* TiRe3S4Se4 (P3m1, no. 156): LDA N(E) within ~0.4 eV of E_F 0.774 states/eV per atom
* BaNa2SiS3Se (P1, no. 1): PBEsol (remark: doubtful: it relaxed to a cell whose proportions differ from the given one's by over 8%) E_onset (α = 10 μm⁻¹) 3.612 eV, optical reflectance for 589 nm light 17.93 %, refractive index at 589 nm 2.469, absorption index k at 589 nm 0.000, refractive index at 193 nm 2.279, absorption index k at 193 nm 1.878
* CaLaIrZn (Amm2, no. 38), ε_[001] = -0.75%, uniaxial: HSE06 N(E) within ~0.2 eV of E_F 0.513 states/eV per atom, mean Fermi speed 4.208 10⁵ m/s, energy relative to the unstrained structure 0.225 meV atom⁻¹, uniaxial normal stress (compression negative) -0.410 GPa
* 9R-ZnS (R3m): HSE06 θ_D from the mean sound velocity 356.6 K [lab value: ZnS (phase not stated): Debye temperature 315 K (calorimetric, limit T to 0 K)]